PbSeO3 [P21/m] | rev-vdW-DF2 | calculated bandgap energy 2.87 eV [experiment: band gap 3.17 eV]